Computed values

At the r2SCAN+D3(BJ) level, the PbF₂(0 0 1) surface [P4₁2₁2, No. 92] (10.0 Å thick) shows an electron affinity (EA) of 2.2 eV.